{"compound": "SnHfS2Se2", "space_group": "#164", "method": "HSE06+D3", "calculated energy gap [eV]": 1.5}
{"compound": "Ta8NbV5", "space_group": "Pm", "system": "-3% uniaxial strain along [100]", "method": "DFT (PBEsol)", "calculated energy gap [eV]": 0.0}
{"compound": "ZrTaHf2S8", "space_group": "#156", "method": "PBEsol+SOC", "calculated energy gap [eV]": 0.0}
{"compound": "2H-TaSe2", "space_group": "#194", "method": "MS-PBEl", "calculated energy gap [eV]": 0.0, "expt.": "band gap = 0 eV (2H, a metal, no gap)"}
{"compound": "InBiSb2Te6", "space_group": "#5", "system": "ordering with C2 symmetry, 54% of pairs unlike", "method": "HSE06 hybrid DFT", "calculated energy gap [eV]": 0.0}
{"compound": "Al3Zr5", "space_group": "#140", "system": "-2.25% uniaxial strain parallel to [001]", "method": "BEEF-vdW", "calculated energy gap [eV]": 0.0}
{"compound": "Pb5Au2", "space_group": "#166", "system": "at 1 GPa", "method": "HISS+SOC", "calculated energy gap [eV]": 0.0}
{"compound": "ordered HgS0.5Te0.5", "space_group": "#26", "system": "using the Cd2STe cell parameters", "method": "r2SCAN meta-GGA", "calculated energy gap [eV]": 0.0}
{"compound": "Mg2SnSiAs4", "space_group": "I-42m", "method": "DFT-LDA", "calculated energy gap [eV]": 0.0}
{"compound": "Al6NP4As", "space_group": "#156", "method": "M06-SX", "calculated energy gap [eV]": 1.2}
{"compound": "CuZnMg5Ca", "space_group": "#12", "method": "DFT (PBEsol)", "calculated energy gap [eV]": 0.0}
{"compound": "C4H7BrClNS2", "space_group": "Cc", "system": "at 0.5 GPa", "method": "DFT-LDA", "calculated energy gap [eV]": 2.2}